DFT results

hexagonal ZnCo in P6/mmm, no. 191, FM ordering; WC; calculated Eg: 0.00 eV
InGaAlAs3 in P3m1; HSE; calculated Eg: 0.83 eV
trigonal Mg₂CaSb₂ in P3̄m1, no. 164; GGA-PBEsol; calculated Eg: 0.68 eV
rocksalt LiCl, +1.6% uniaxial deformation along [001]; GW (G0W0@PBE); calculated Eg: 8.99 eV; vs expt.: unstrained LiCl (NaCl structure, Fm-3m): band gap 9.5 eV (approximate value)
rhombohedral GeSb₂S₄ in R3̄m, no. 166, biaxially strained by +1% in the (0001) plane; r²SCAN; calculated Eg: 0.00 eV
La2CuS4 in I4/mmm; GGA-PBE; calculated Eg: 0.00 eV
orthorhombic Sn₂PbBaO₆ in Amm2, no. 38, biaxially strained by -1% in the (001) plane; PBE+D3(BJ); calculated Eg: 1.30 eV
hexagonal YN in P6₃/mmc, no. 194; rSCAN; calculated Eg: 1.11 eV; vs expt.: YN (Fm-3m): band gap 1.5 eV
rhombohedral SbRuFe₂O₆ in R3, no. 146; GGA-PBE; calculated Eg: 0.00 eV
cubic HgCd₃S₄ in P4̄3m, no. 215, in the unit cell of Cd₃HgSe₄; GGA-PBE; calculated Eg: 0.47 eV
orthorhombic TlHClF in Ima2, no. 46; HSE; calculated Eg: 3.75 eV
monoclinic GeSi₂N₄ in Pm, no. 6, +2% biaxial strain parallel to (001), zero out-of-plane strain; HSE06@PBE; calculated Eg: 4.38 eV